[r2SCAN+rVV10] As9F [R3]: mean atomic volume = 31 Å³ per atom
[r²SCAN] GaGe3N5 [Pna21]: mean atomic volume = 12 Å³ per atom
[r²SCAN] MnSr2OS3 [P-1]: mean atomic volume = 23 Å³ per atom
[r2SCAN+rVV10] Sb2SiS5 [P-1]: mean atomic volume = 27 Å³ per atom
[r2SCAN+U] WMn4O5 [I4/m]: mean atomic volume = 11 Å³ per atom
[r²SCAN] InGdO2 [P-1]: mean atomic volume = 16 Å³ per atom
[r²SCAN] BiCa2SrN3 [Cmmm]: mean atomic volume = 20 Å³ per atom
[r2SCAN+U+rVV10] SnCoF4 [C2/c]: mean atomic volume = 13 Å³ per atom